DFT results

Task: estimate the r2SCAN+rVV10 result for AuBi2Pd8 (space group C2/m).
Answer: B0 149 GPa

Q: What does r2SCAN+rVV10 give for Ba2P2Zn (space group Ibam)?
A: The B0 is 47 GPa.

Q: What does r²SCAN give for Ta2GeB (space group P63/mmc)?
A: The B0 is 206 GPa.

Task: estimate the r2SCAN+rVV10 result for Hf6NZr3 (space group Cmc2_1).
Answer: B0 119 GPa

Q: What does r2SCAN+rVV10 give for CaCuPt (space group Imma)?
A: The B0 is 117 GPa.

Task: estimate the r²SCAN result for Ti5Se4 (space group I4/m).
Answer: B0 60 GPa

Task: estimate the r2SCAN+rVV10 result for SbTl (space group C2/m).
Answer: B0 26 GPa

Task: estimate the r²SCAN result for 2-MnP4.
Answer: B0 145 GPa

Q: What does r2SCAN+rVV10 give for V3GeC (space group Cmcm)?
A: The B0 is 217 GPa.

Task: estimate the r²SCAN result for CsCl-type LiAg (space group Pm-3m).
Answer: B0 46 GPa

Q: What does r2SCAN+rVV10 give for Sc6SbSe4 (space group Cmcm)?
A: The B0 is 84 GPa.

Q: What does r²SCAN give for Ga3N5Sr3 (space group P-1)?
A: The B0 is 103 GPa.